Simulation summary

gaseous MoO(Me-amd)2⁻, doublet, anion of: bis(N,N'-dimethylacetamidinato)oxomolybdenum | ωB97X-D3(BJ) (remark: the ion is at best metastable) | maximum N-Mo-O angle: 119 °